Calculated properties

Task: estimate the r2SCAN+rVV10 with HSE06 band edges result for cubic KMgF$_{3}$ (100) on top of chalcopyrite MgGeP$_{2}$ (001).
Answer: valence offset (film less substrate) -5.14 eV and conduction offset (film less substrate) 2.57 eV

Q: What does r2SCAN+rVV10 with HSE06 band edges give for cubic InSb (111)A on top of hexagonal MoTe$_{2}$ (0001)?
A: The valence offset (film less substrate) is 0.87 eV and the conduction offset (film less substrate) is -0.25 eV.

Q: What does r2SCAN+rVV10 with HSE06 band edges give for Ia-3 La2O3(110) on Fm-3m BaS(100)?
A: The valence offset (film less substrate) is -0.92 eV and the conduction offset (film less substrate) is 0.93 eV.

Q: What does r2SCAN+rVV10 with HSE06 band edges give for P4/nmm SnO(001) on P63/mmc SrAgP(10-10)?
A: The valence offset (film less substrate) is -0.64 eV and the conduction offset (film less substrate) is -1.34 eV.

Q: What does r2SCAN+rVV10 with HSE06 band edges give for P4mm PbTiO3(210) on Pca21 PtGeSe(010)?
A: The valence offset (film less substrate) is -0.61 eV and the conduction offset (film less substrate) is 1.35 eV.

Q: What does r2SCAN+rVV10 with HSE06 band edges give for cubic GeTe (111) on top of hexagonal ZnS (10$\bar{1}$0) [4H polytype]?
A: The valence offset (film less substrate) is 1.70 eV and the conduction offset (film less substrate) is -1.46 eV.

Q: What does r2SCAN+rVV10 with HSE06 band edges give for perovskite CaSnO$_{3}$ (100) on top of rhombohedral RbSmO$_{2}$ (10$\bar{1}$4) (remark: 4f levels left out)?
A: The valence offset (film less substrate) is -0.87 eV and the conduction offset (film less substrate) is -1.54 eV.

Task: estimate the r2SCAN+rVV10 with HSE06 band edges result for tetragonal MgF$_{2}$ (100) on top of monoclinic HgCdO$_{2}$ (11$\bar{1}$).
Answer: valence offset (film less substrate) -4.25 eV and conduction offset (film less substrate) 3.53 eV

Q: What does r2SCAN+rVV10 with HSE06 band edges give for anti-Ruddlesden-Popper Ca$_{4}$P$_{2}$O (001) on top of cubic Lu$_{2}$O$_{3}$ (100)?
A: The valence offset (film less substrate) is 3.42 eV and the conduction offset (film less substrate) is -0.26 eV.

Q: What does r2SCAN+rVV10 with dielectric-dependent hybrid r2SCAN band edges give for tetragonal ZnSiAs$_{2}$ (101) on top of tetragonal CuAlSe$_{2}$ (101), fit 2 (remark: this method missed its lab check)?
A: The valence offset (film less substrate) is 1.00 eV and the conduction offset (film less substrate) is 0.21 eV.

Q: What does r2SCAN+rVV10 with dielectric-dependent hybrid r2SCAN band edges give for tetragonal ZnSnAs$_{2}$ (110) on top of tetragonal AlGaAs$_{2}$ (112) [zincblende (110)], fit 3 (remark: not checked against measurements)?
A: The valence offset (film less substrate) is 0.44 eV and the conduction offset (film less substrate) is -0.79 eV.

Task: estimate the r2SCAN+rVV10 with HSE06 band edges result for P212121 BaSiO3(001) on F-43m BAs(110).
Answer: valence offset (film less substrate) -3.21 eV and conduction offset (film less substrate) 1.50 eV

Q: What does r2SCAN+rVV10 with HSE06 band edges give for cubic SiGe (110) on top of trigonal Ag$_{2}$BaS$_{2}$ (0001)?
A: The valence offset (film less substrate) is 1.14 eV and the conduction offset (film less substrate) is 0.16 eV.

Task: estimate the r2SCAN+rVV10 with HSE06 band edges result for palmierite-type Sr$_{3}$V$_{2}$O$_{8}$ (01$\bar{1}$2) on top of tetragonal ZrO$_{2}$ (001).
Answer: valence offset (film less substrate) 0.06 eV and conduction offset (film less substrate) -0.40 eV

Task: estimate the r2SCAN+rVV10 with HSE06 band edges result for monoclinic Y$_{2}$MoO$_{6}$ (100) on top of tetragonal HfO$_{2}$ (100).
Answer: valence offset (film less substrate) 0.99 eV and conduction offset (film less substrate) -1.98 eV

Task: estimate the r2SCAN+rVV10 with HSE06 band edges result for P63/mmc InSe(0001) on Fm-3m Cs2PtCl6(111).
Answer: valence offset (film less substrate) 1.85 eV and conduction offset (film less substrate) -0.18 eV

Q: What does r2SCAN+rVV10 with HSE06 band edges give for rhombohedral NaHoS$_{2}$ (10$\bar{1}$4) on top of tetragonal ZnSiAs$_{2}$ (110) (remark: 4f levels left out)?
A: The valence offset (film less substrate) is -1.87 eV and the conduction offset (film less substrate) is -0.45 eV.

Q: What does r2SCAN+rVV10 with HSE06 band edges give for R-3m KLuS2(10-14) on I4mm Pb2ZrTiO6(110) [perovskite (100)]?
A: The valence offset (film less substrate) is 1.29 eV.

Task: estimate the r2SCAN+rVV10 with HSE06 band edges result for R-3m RbLuSe2(10-14) on Im-3 CoSb3(110).
Answer: valence offset (film less substrate) -1.35 eV and conduction offset (film less substrate) 0.51 eV

Task: estimate the r2SCAN+rVV10 with HSE06 band edges result for trigonal SrMg$_{2}$N$_{2}$ (0001) on top of cubic InSb (111)A.
Answer: valence offset (film less substrate) -0.65 eV and conduction offset (film less substrate) 2.20 eV

Q: What does r2SCAN+rVV10 give for tetragonal CuInSe$_{2}$ (110) on top of chalcopyrite CuAlTe$_{2}$ (110)?
A: The valence offset (film less substrate) is -0.15 eV.

Task: estimate the r2SCAN+rVV10 with HSE06 band edges result for cubic MgAl$_{2}$O$_{4}$ (110) on top of orthorhombic Ag$_{2}$SeO$_{4}$ (011).
Answer: valence offset (film less substrate) -0.45 eV and conduction offset (film less substrate) 4.78 eV

Task: estimate the r2SCAN+rVV10 with HSE06 band edges result for tetragonal InGaSb$_{2}$ (001) [zincblende (100)] on top of zinc-blende ZnTe (100), fit 2 (remark: not checked against measurements).
Answer: valence offset (film less substrate) 0.57 eV and conduction offset (film less substrate) -1.36 eV

Task: estimate the r2SCAN+rVV10 with HSE06 band edges result for tetragonal ZnSnAs$_{2}$ (101) on top of tetragonal CdSnAs$_{2}$ (101), fit 3 (remark: not checked against measurements).
Answer: valence offset (film less substrate) 0.00 eV and conduction offset (film less substrate) 0.45 eV